{"compound": "a-GeTeSe (atomic ratio Ge:Te:Se = 13:25:62)", "method": "r²SCAN+rVV10", "remark": "a learned potential made the glass", "constant-volume specific heat (harmonic approximation, 500 K) [J g⁻¹ K⁻¹]": 0.272, "constant-volume specific heat (harmonic approximation, 600 K) [J g⁻¹ K⁻¹]": 0.273}
{"compound": "a-Ta2O5", "system": "point defect Os_Ta", "method": "HSE06", "remark": "this method failed its lab check; a learned potential made the glass", "standard deviation over sites of the +1/0 transition level above the valence band edge [eV]": 0.38, "standard deviation over sites of the 0/-1 transition level above the valence band edge [eV]": 0.23, "standard deviation over sites of the -1/-2 transition level above the valence band edge [eV]": 0.21, "standard deviation over sites of the -2/-3 transition level above the valence band edge [eV]": 0.39}
{"compound": "amorphous Hf60Lu40 oxynitride with 50% N", "method": "r²SCAN+rVV10", "remark": "a learned potential made the glass", "amorphous limit of thermal conductivity (Cahill–Pohl) at 300 K [W/m·K]": 0.81, "high-temperature limit of the Cahill-Pohl minimum thermal conductivity [W/m·K]": 0.89, "longitudinal sound speed cL [km/s]": 4.43, "shear-wave velocity VS [km/s]": 2.38}
{"compound": "a-Zn31.6Ge12.3O56.1", "method": "r²SCAN+rVV10", "remark": "a learned potential made the glass", "amorphous limit of thermal conductivity (Cahill–Pohl) at 300 K [W/m·K]": 0.91, "high-temperature limit of the Cahill-Pohl minimum thermal conductivity [W/m·K]": 1.0, "longitudinal sound speed cL [km/s]": 4.92, "shear-wave velocity VS [km/s]": 2.42}
{"compound": "amorphous Ti52La36Al12 oxide", "method": "r²SCAN+rVV10", "remark": "a learned potential made the glass", "electronic dielectric constant εel": 4.48, "static dielectric constant (electronic + ionic)": 23.5}
{"compound": "a-HfO2", "system": "point defect Al_i, mean over sites", "method": "HSE06", "remark": "this method failed its lab check; a learned potential made the glass", "(3+/2+) defect level above the top of the valence band [eV]": 4.49, "(3+/2+) defect level below the bottom of the conduction band [eV]": 1.12, "(2+/+) defect level above the top of the valence band [eV]": 4.08, "(2+/+) defect level below the bottom of the conduction band [eV]": 1.54, "(3+/+) defect level above the top of the valence band [eV]": 4.29, "(3+/+) defect level below the bottom of the conduction band [eV]": 1.33}
{"compound": "a-Al–Hf–Si–O–N (23.9 at.% Al, 10.5 at.% Hf, 6.1 at.% Si, 40.5 at.% O and 19 at.% N)", "method": "r²SCAN+rVV10", "remark": "a learned potential made the glass", "average Born dynamical charge of aluminum [e]": 2.83, "average Born dynamical charge of hafnium [e]": 4.44, "average Born dynamical charge of nitrogen [e]": -2.53, "average Born dynamical charge of oxygen [e]": -2.12, "average Born dynamical charge of silicon [e]": 3.26}
{"compound": "a-SbTeSe (atomic ratio Sb:Te:Se = 41:31:28)", "method": "r2SCAN", "remark": "a learned potential made the glass", "total dielectric constant (electronic + ionic)": 43.773}